diamond cubic silicon (Fd-3m, #227), complex formed by substitutional Se and substitutional S (Se_{Si}–S_{Si}), charge +1, spin 1/2, about C3v symmetry, nucleus: Se with 3 Si at 2.41 Å, part of the defect, 4.19 Å from the atom with the most spin by PBEsol on HSE06 geometries (remark: probably depends on the cell's size; sensitive to the k-mesh; the isotropic part lacks core polarization; in a test radical the isotropic part was over 25% off the all-electron value) => Fermi contact hyperfine parameter a of ⁷⁷Se 422 MHz, anisotropic ⁷⁷Se hyperfine coupling constant b (A∥ = a + 2b) 2.81 MHz